Calculated properties

CuRhSnS4 in P4122, elements: metals | HSE06 | lowest antisite pair formation energy 0.40 eV
Al35ZrN36 in P3m1 | r2SCAN | modulus of rigidity (G) 118 GPa | elastic modulus 297 GPa